{"formula": "Pd2LaMgGe2", "case": "slab model of the (10-10) surface, film thickness ~8 Å, plane indexed on the ordered lattice", "xc": "rev-vdW-DF2", "WF [eV]": 4.55}